DFT results

compound	case	theory	remark	free-surface segregation energy from an interstitial site in bulk Ru (negative if bound) (solute at its most stable site on either fracture surface) [eV]
O at the (11-21)[1-100] symmetric tilt grain boundary in hcp Ru	one solute atom per 0.84 nm²	r2SCAN	not checked against measurements; the host has moments that may be an artifact	-4.28